Calculated properties

HSE06 on r²SCAN geometries predicts that an O atom (bonded to 3 In; 3.94 Å from the defect) at an O vacancy (charge +2; the missing O was bonded to 1 In and 2 Zn; nearest metals Zn at 2.2 Å, In at 2.4 Å, Zn at 3.0 Å, Ga at 3.1 Å and Ga at 3.2 Å) in a-InGaZnO₄ at a low density of 5.24 g/cm³ (remark: such values missed their lab check; a learned potential made the glass) has a quadrupole coupling C_Q of ¹⁷O of 5.28 MHz.